Mg2In7 (C2/m)
functional: DFT-r2SCAN
computed Eg: 0.0 eV